| Compound | Space group | Case | Theory | C_Q(¹⁴N) [MHz] | Atomic spin population (Voronoi partitioning) [electrons] |
|---|---|---|---|---|---|
| wurtzite AlN | P6₃mc, #186 | pair made of a boron atom occupying an aluminum lattice site and a magnesium atom occupying an aluminum lattice site, charge 0, spin 1/2, about Cs symmetry, nucleus: N with 3 Al at 1.89 to 1.90 Å, with the most spin | r²SCAN on HSE06 geometries | 5.61 | 0.796 |